## TaVO₅ (Pnma, No. 62), point defect Br_O (site 1 of 4), 1 in 20
DFT-PBEsol results
computed maximum bandgap in the neighbourhood of the Fermi energy: 1.630 eV
computed energy gap between occupied and unoccupied states: 0.000 eV